Si(111):F (1 F per top Si), etch step (*Si)2SiF2 + HCl(g) → (*Si)SiClF2 + *SiH (HCl breaking the Si-Si back bond; once the site has reacted with 1 F2), 1.15 nm² cell | HSE06-D3(BJ)//r2SCAN+rVV10 (remark: r2SCAN+rVV10 missed its lab check on barriers; an adsorbed atom starts beneath the surface; other bonds change too) | reverse barrier 2.05 eV